First-principles data

Crystal  Symmetry  System  Method  Calculated band gap [eV]
Nb5Ta2Ti  I4/mmm, #139  in the TiTa2W5 lattice  HSE06  0.0
BeZn2STe2  P63mc  -  HSE06  1.5